monoclinic KC2N3 [P21/c] was studied in r²SCAN shifted to the HSE06 gap, where its principal refractive index at 589 nm (20° from a) equals 1.47, its nb(589 nm) equals 1.79 and its index of refraction at 589 nm for light polarized 25° from the c-axis equals 2.08.